{"formula": "SnTe", "sg": "Pnma", "case": "biaxially strained by -1% in the (100) plane", "measured": "unstrained SnTe (Fm-3m): band gap 0.18 eV", "xc": "HSE06", "computed Eg (direct) [eV]": 0.809}
{"formula": "MgP2", "sg": "Pna21", "case": "in the HgP2 lattice", "xc": "DSH", "computed Eg (direct) [eV]": 2.565}
{"formula": "Ge2NbO6Sc", "sg": "Amm2", "xc": "GW (G0W0 from PBE)", "computed Eg (direct) [eV]": 4.657}
{"formula": "IrLiPbZr", "sg": "F-43m", "xc": "DD-PBE0", "computed Eg (direct) [eV]": 1.937}
{"formula": "Mg2Se4Si", "sg": "Fd-3m", "xc": "HSE12", "computed Eg (direct) [eV]": 1.231}
{"formula": "As2BeCdRb2", "sg": "P-4m2", "xc": "r2SCANh", "computed Eg (direct) [eV]": 1.322}
{"formula": "Pb4SSr2Te5", "sg": "C2/m", "xc": "mBEEF", "computed Eg (direct) [eV]": 1.532}
{"formula": "HfO8Si2Zr", "sg": "I-4", "xc": "HSE06", "computed Eg (direct) [eV]": 6.313}
{"formula": "ScAuO2", "sg": "R-3m", "case": "+3% biaxial strain in the (0001) plane, other dimensions held", "xc": "mBJ", "computed Eg (direct) [eV]": 2.720}
{"formula": "AcBr2I", "sg": "Cmcm", "case": "+2% uniaxial strain parallel to [010]", "xc": "PBE0", "computed Eg (direct) [eV]": 4.632}
{"formula": "AuK4RbSb2", "sg": "R-3m", "xc": "HISS", "computed Eg (direct) [eV]": 1.917}
{"formula": "GeS2", "sg": "I-42d", "xc": "DD-r2SCANH", "computed Eg (direct) [eV]": 4.312}
{"formula": "AlGa2In2Sb5", "sg": "I-4m2", "xc": "sX-LDA", "computed Eg (direct) [eV]": 0.331}
{"formula": "BaSeO4", "sg": "I41/amd", "xc": "evGW@r2SCAN", "computed Eg (direct) [eV]": 8.050}
{"formula": "Rb2TeO3", "sg": "P321", "case": "-1.5% biaxial strain in the (0001) plane", "xc": "r2SCAN", "computed Eg (direct) [eV]": 4.072}
{"formula": "ordered ZnSe0.8Te0.2", "sg": "I-4m2", "case": "(100) in-plane biaxial strain of +2%, no out-of-plane cell relaxation", "xc": "HSEsol", "computed Eg (direct) [eV]": 1.758, "strain energy [meV atom⁻¹]": 8.547, "direction-averaged in-plane stress σip (positive for tension) [GPa]": 2.793}